Computed values

Compound	Symmetry	Case	Theory	Remark	Result
thortveitite-type Sc2Ge2O7	C2/m	substitutional Li impurity at the Ge site, 25% Li	optB88-vdW	-	net spin magnetisation per cell 2.999 Bohr magnetons; highest spin moment of any atom 0.559 Bohr magnetons
Hf3Ni4As4	P1	Si substituting for As (site 1 of 4), 1 in 12	r2SCAN+SOC	-	density of states within about 0.4 eV of the Fermi energy 0.340 states/eV per atom
Cd4ZnS4Se	Imm2	substitutional Hg impurity at the Cd site (site 4 of 4), 1 in 12	HSE12s	-	calculated maximum bandgap in the neighbourhood of the Fermi energy 1.944 eV; calculated highest occupied to lowest unoccupied eigenvalue gap 1.944 eV
MgCd2ZnO4(010)	C2/m	7.9 Å film	r2SCAN+rVV10	-	EA 4.64 eV
KMnF3	I4/mcm	-	PBEsol+DMFT	not the ground state	maximum long-time d-shell magnetic moment in the paramagnetic phase 4.911 Bohr magnetons; largest unscreened (instantaneous) d-shell local moment 4.920 Bohr magnetons
MgCoAs(010)	Pnma	3.9 Å film	r2SCAN meta-GGA	-	density of states within about 0.2 eV of the Fermi energy 0.670 states/eV per atom
CuGaTe2	-	(110)-oriented slab, about 8 Å thick	SCAN	-	calculated band gap 0.94 eV
BaZnInGa2(100)	Imm2	11.3 Å film	r2SCAN+SOC	-	surface energy per unit area 0.74 J/m2
MgYScAl	F-43m	-	PET-OMAD-S (machine-learned potential)	-	wavenumber of the lowest-lying optical phonon at the Brillouin zone centre (negative if imaginary) 179.1 cm⁻¹
YNi4Sn6	I-42m	-	MACE-MPA-0 (machine-learned potential)	-	G_VRH 31.33 GPa; E_Hill 83.55 GPa; elastic stiffness constant C11 131.6 GPa; elastic stiffness constant C12 53.73 GPa; elastic stiffness constant C13 58.97 GPa; elastic stiffness constant C33 148.3 GPa
LaScNi2Ga2	P-3m1	neutral Sc vacancy, 24-atom cell, from the pure elements	HSE06 hybrid DFT	doubtful: it includes the strain energy of another functional's geometry	E_form 2.80 eV
TiNi3	C2/m	substitutional Co impurity at the Ni site (site 1 of 2), 1 in 27	r2SCAN meta-GGA	-	lattice constant a 8.770 Å; cell parameter along the b axis 5.044 Å; c-axis lattice parameter 6.841 Å; doped-site bond distance d_avg, averaged over the 12 nearest neighbours 2.518 Å; relative variation of the volume per atom -0.125 %
V2GaC	P63/mmc	-	r2SCAN+rVV10	-	density of states within about 0.4 eV of the Fermi energy 0.553 states/eV per atom
CoOsF6	R-3	(11-20) surface, 5.2 Å film	HISS	-	calculated band gap 3.69 eV
Mg4Te3SO16	P-43m	-	SCAN0	doubtful: it includes the strain energy of another functional's geometry	mixing enthalpy with respect to F-43m MgSO4 and F-43m MgTeO4 10.07 meV atom⁻¹
Pb5S2Se2Te	Cm	substitutional Sn impurity at the Pb site (next to 3 S and 3 Se), 1 in 15	HSE06 hybrid DFT	doubtful: the cells may differ in a second way, such as a distortion that only some of them made, so their differences needn't come from the stated change	calculated maximum bandgap in the neighbourhood of the Fermi energy 0.849 eV; calculated highest occupied to lowest unoccupied eigenvalue gap 0.849 eV